DFT results

ZrAl [P4/mmm]
functional: DFT-LDA
remark: doubtful: it includes the strain energy of another functional's geometry
ΔH_mix from the Fm-3m end members Zr and Al: -471.8 meV atom⁻¹